With r2SCAN with half a core hole, we obtain for an O atom (neighbours Ga at 1.99 Å (which has 5 O), In at 2.06 Å (4 O), In at 2.07 Å (5 O); 3.16 Å from the defect) at an O vacancy (charge 0; the missing O was bonded to 2 In, 1 Ga and 1 Zn; nearest metals Zn at 1.8 Å, In at 1.9 Å, In at 2.7 Å, Ga at 3.3 Å and Ga at 3.5 Å) in amorphous InGaZnO4 (cooled at 270 K/ps) (1 eV broadening, energy scale calibrated to ZnO's measured peak) (remark: such values missed their lab check; a learned potential made the glass; includes a lasting rearrangement of the glass) an oxygen K-edge XAS onset (0.25 Mb cross-section threshold) of 531.25 eV, an absorption-weighted mean photon energy ⟨E⟩ at the O K edge from 528 to 548 eV of 538.56 eV, a X-ray absorption peak energy E_p (O K edge, 1st of 3 peaks) of 533.1 eV, an O K-edge absorption peak energy (2nd of 3 peaks) of 534.9 eV and a photon energy at the 3rd of 3 O K-edge absorption maxima of 540.2 eV.